Task: estimate the LAK on r2SCAN geometries result for an O atom (neighbours Ga at 1.79 Å (which has 3 O), Zn at 1.97 Å (5 O), Zn at 2.00 Å (5 O); 2.6 Å from the defect) at an O vacancy (charge +1; the missing O was bonded to 1 In, 1 Ga and 2 Zn; nearest metals Ga at 1.9 Å, Zn at 2.0 Å, In at 2.5 Å, Zn at 2.6 Å and Zn at 3.3 Å) in amorphous InGaZnO<sub>4</sub> (remark: a learned potential made the glass; it may ionize in a larger cell; this form is never the stable one in HSE06).
Answer: N<sub>s</sub>↑ − N<sub>s</sub>↓ in the atom's PAW sphere 0.006 electrons and p-projected spin density integrated over the atomic PAW sphere 0.060 electrons

Task: estimate the detailed balance with unit sticking on rev-vdW-DF2 result for Mo(acac)3 adsorbed on the Mo(110) surface (acac: acetylacetonate) (remark: this method missed its lab check on binding energies).
Answer: log10 k<sub>des</sub> (s⁻¹) at 200 °C -50.3, log10 k<sub>des</sub> (s⁻¹) at 300 °C -37.2 and log10 k<sub>des</sub> (s⁻¹) at 400 °C -28.1

Q: What does r2SCAN with HSE06 band edges give for the point defect Sn<sub>Hf</sub> in HfO<sub>2</sub> in P4<sub>2</sub>/nmc (remark: such peaks were too low in GaN)?
A: The luminescence band maximum for radiative capture of a hole by the defect with charge -2 is 2.64 eV.

Q: What does B2GP-PLYP-D3(BJ)//ωB97X-D3(BJ) give for the gas-phase dissociative ionization e⁻ + AuCl(CNMe) → AuCl⁺ + CNMe + 2 e⁻ (CNMe: methyl isocyanide) (remark: not checked against measurements)?
A: The thermodynamic energy threshold E<sub>thr</sub> at 0 K is 13.36 eV.